{"compound": "Hg4Tl8TeSeO2", "space_group": "C2/m, #12", "method": "DFT (PBEsol)", "remark": "doubtful: the cell and its end members may not have kept one structure", "enthalpy of mixing ΔH_mix from the P2/m end members Hg2Tl4SeO and Hg2Tl4TeO [meV per atom]": 3.719}